Computed values

the HgPt$_3$(1 1 1) surface (Pm$\bar{3}$m, #221) (11.6 Å thick) was studied in DFT (r2SCAN), where its mean density of states in a window of roughly ±0.2 eV centred on E$_F$ equals 0.957 states/eV per atom.
Within DFT-PBE, the Al$_2$CuCo(1 0 0) surface (Pmn2$_1$, #31) (4.1 Å thick) is found to have a mean density of states in a window of roughly ±0.2 eV centred on E$_F$ of 0.633 states/eV per atom.
Within DFT (r2SCAN), SiSn (Cm, #8) (remark: doubtful) is found to have a mean density of states in a window of roughly ±0.2 eV centred on E$_F$ of 0.029 states/eV per atom.
SrSi (Cmcm, #63) was studied in DFT (LDA), where its mean density of states in a window of roughly ±0.2 eV centred on E$_F$ equals 0.388 states/eV per atom.
the TiHfSi$_4$(0 0 1) surface (C2/m, #12) (12.8 Å thick) was studied in DFT (LDA), where its mean density of states in a window of roughly ±0.2 eV centred on E$_F$ equals 0.330 states/eV per atom.
Al$_2$NiNb (I$\bar{4}$m2, #119) was studied in DFT-PBEsol, where its mean density of states in a window of roughly ±0.2 eV centred on E$_F$ equals 0.872 states/eV per atom and its average electron speed at the Fermi level equals 2.856 10⁵ m/s.
Measurements on Cu2MnSn (Heusler, Fm-3m) find an ordered moment of 4.1 μB (for Mn). Cu2MnSn (Cmcm) was studied in WC, where its mean density of states in a window of roughly ±0.2 eV centred on E$_F$ equals 0.502 states/eV per atom, its spin polarisation near the Fermi level equals -21.28 % and its maximum site-projected spin moment equals 3.197 μ_B.
As measured, Mn2Sb (P4/nmm) has an ordered moment of 3.87 μB (Cu2Sb type, for Mn, M(II) site). Mn$_2$Sb (P4/nmm, #129) was studied in DFT-PBEsol (remark: not the ground state), where its mean density of states in a window of roughly ±0.2 eV centred on E$_F$ equals 0.948 states/eV per atom, its spin polarisation near the Fermi level equals -6.08 % and its maximum site-projected spin moment equals 2.859 μ_B.
Within WC, the delta′-NbN(10$\bar{1}$0) surface (P6$_3$/mmc, #194) (10.3 Å thick) is found to have a mean density of states in a window of roughly ±0.2 eV centred on E$_F$ of 0.510 states/eV per atom.
Within DFT (LDA), the (110) surface of MgHf2N3I (P4/mmm) (11.2 Å film) is found to have a mean density of states in a window of roughly ±0.2 eV centred on E$_F$ of 0.308 states/eV per atom.
A (110) film of Sc2PtZn (about 9 Å thick, with Ta for the outermost Sc) was studied in DFT-PBE, where its mean density of states in a window of roughly ±0.2 eV centred on E$_F$ equals 0.818 states/eV per atom.
A free-standing 2D crystal of HfSeTe (P$\bar{3}$m1, #164) (1-layer slab) was studied in PBE+D3(BJ), where its mean density of states in a window of roughly ±0.2 eV centred on E$_F$ equals 0.222 states/eV per atom.
Within DFT (LDA), the (010) surface of HfTiN2 (C2/m) (9.3 Å film) is found to have a mean density of states in a window of roughly ±0.2 eV centred on E$_F$ of 0.361 states/eV per atom.
Within DFT (r2SCAN), the FeB-type HfSi(1 0 0) surface (Pnma, #62) (13.8 Å thick) is found to have a mean density of states in a window of roughly ±0.2 eV centred on E$_F$ of 0.416 states/eV per atom.
the Sn$_2$CuAu(10$\bar{1}$0) surface (P$\bar{3}$m1, #164) (14.7 Å thick) was studied in r2SCAN+rVV10+SOC (remark: doubtful), where its mean density of states in a window of roughly ±0.2 eV centred on E$_F$ equals 0.371 states/eV per atom.
the PtLu$_2$Li(1 1 0) surface (Fm$\bar{3}$m, #225) (9.6 Å thick) was studied in DFT (r2SCAN), where its mean density of states in a window of roughly ±0.2 eV centred on E$_F$ equals 0.888 states/eV per atom.
Within PW91, the Al$_2$Zn(10$\bar{1}$0) surface (P$\bar{3}$m1, #164) (7.3 Å thick) is found to have a mean density of states in a window of roughly ±0.2 eV centred on E$_F$ of 0.429 states/eV per atom.
Within DFT (r2SCAN), the TaZr$_2$C$_3$(10$\bar{1}$0) surface (P$\bar{3}$m1, #164) (5.6 Å thick) is found to have a mean density of states in a window of roughly ±0.2 eV centred on E$_F$ of 0.318 states/eV per atom.
A free-standing 2D crystal of YCl (R$\bar{3}$m, #166) (1-layer slab) was studied in rev-vdW-DF2, where its mean density of states in a window of roughly ±0.2 eV centred on E$_F$ equals 1.644 states/eV per atom.
the Ti$_2$ZrN$_3$(0 0 1) surface (Immm, #71) (13.9 Å thick) was studied in DFT (LDA), where its mean density of states in a window of roughly ±0.2 eV centred on E$_F$ equals 0.397 states/eV per atom.
Within DFT-PBEsol, Ga$_3$Pt$_2$ (P$\bar{3}$m1, #164) is found to have a mean density of states in a window of roughly ±0.2 eV centred on E$_F$ of 0.231 states/eV per atom.
A (110) film of LaAu2 (about 8 Å thick, with Pd for the outermost Au) was studied in DFT-PBEsol, where its mean density of states in a window of roughly ±0.2 eV centred on E$_F$ equals 0.601 states/eV per atom.
Within DFT (r2SCAN), the TaTiSi$_4$(1 1 0) surface (C2/m, #12) (3.4 Å thick) is found to have a mean density of states in a window of roughly ±0.2 eV centred on E$_F$ of 0.647 states/eV per atom.
the ZnCuSrGe$_2$(1 0 0) surface (I$\bar{4}$m2, #119) (8.5 Å thick) was studied in DFT-PBEsol (remark: doubtful), where its mean density of states in a window of roughly ±0.2 eV centred on E$_F$ equals 0.361 states/eV per atom.